Computed values

| crystal | symmetry | case | functional | remark | result |
|---|---|---|---|---|---|
| h-boron nitride | - | nitrogen-vacancy pair (NB–VB), at the measured lattice, charge 0, spin 1/2, about Cs symmetry, nucleus: N with 3 B at 1.44 to 1.49 Å, 2.46 Å from the atom with the most spin | PBEsol on HSE06 geometries | the sign means little, as η is near 1 | quadrupolar coupling constant CQ for nitrogen-14 0.11 MHz |
| wurtzite gallium nitride | - | beryllium-manganese pair (BeGa–MnGa), charge -1, spin 2, about Cs symmetry, nucleus: N with 1 Be at 1.83 Å, 1 Mn at 1.92 Å and 2 Ga at 1.97 Å, 1.92 Å from the atom with the most spin | HSE06 hybrid DFT | the sign means little, as η is near 1 | quadrupolar coupling constant CQ for nitrogen-14 -1.50 MHz; quadrupole asymmetry parameter 0.98 |
| wurtzite aluminum nitride | - | substitutional platinum impurity at the aluminum site (PtAl), charge -2, spin 1/2, about C1 symmetry, nucleus: N with 4 Al at 1.88 to 1.91 Å, 3.21 Å from the atom with the most spin | DD-PBE0 on HSE06 geometries | the sign means little, as η is near 1 | quadrupolar coupling constant CQ for nitrogen-14 0.15 MHz |
| β-Si3N4 | P63/m | interstitial Ir, charge -2, spin 1/2, about C3h symmetry, nucleus: N with 3 Si at 1.73 to 1.79 Å, 2.57 Å from the atom with the most spin, mean of 3 alike | r2SCAN on HSE06 geometries | this charge is never the stable one | quadrupolar coupling constant CQ for nitrogen-14 -1.39 MHz; integrated spin magnetization in the atom's Voronoi volume 0.069 electrons |